DFT results

crystal & space group & system & theory & remark & formation energy [eV] \\
\hline
rhombohedral InAlPAs & R3m, no. 160 & neutral Al-on-As antisite (Al_As) (next to 3 Al and 1 In), 32-atom supercell, referenced to the pure elements & rSCAN & doubtful: it includes the strain energy of another functional's geometry & 3.4 \\
tetragonal Ba2Au & I4/mmm, no. 139 & neutral native Ba interstitial (Ba_i), 27-atom host supercell, Ba-rich regime & r²SCAN+D3(BJ)-ATM+SOC & doubtful: it includes the strain energy of another functional's geometry & 2.0 \\
monoclinic Hf2Ti2GeSi7 & C2, no. 5 & neutral Si vacancy defect (Vac_Si) (next to 1 Ge, 3 Hf, 4 Si and 2 Ti), 24-atom supercell, referenced to the pure elements & vdW-DF3-opt1 & doubtful: it includes the strain energy of another functional's geometry & 2.5 \\
hexagonal TaNb2MoS8 & P-6m2, no. 187 & neutral native Nb interstitial (Nb_i), 48-atom supercell, referenced to the pure elements & LDA & doubtful: it includes the strain energy of another functional's geometry & -2.9 \\
hexagonal InGaAlN3 & P6_3mc, no. 186 & neutral N vacancy defect (Vac_N) (next to 1 Ga and 3 In), 48-atom supercell, referenced to the pure elements & r²SCAN+D3(BJ) & - & 1.8 \\
tetragonal MgY2Ni & P4/mmm, no. 123 & neutral native Mg interstitial (Mg_i), 32-atom supercell, referenced to the pure elements & mBEEF & doubtful: it includes the strain energy of another functional's geometry & 1.0 \\
monoclinic Ni2CuAl3 & P2_1/m, no. 11 & neutral Cu-on-Ni antisite (Cu_Ni) (site 2 of 2), 24-atom supercell, referenced to the pure elements & r²SCAN & - & 0.9 \\
tetragonal YCu2Ga2 & P4/nmm, no. 129 & neutral Ga-on-Cu antisite (Ga_Cu) (4-fold site), 30-atom supercell, referenced to the pure elements & PBEsol & - & -0.5 \\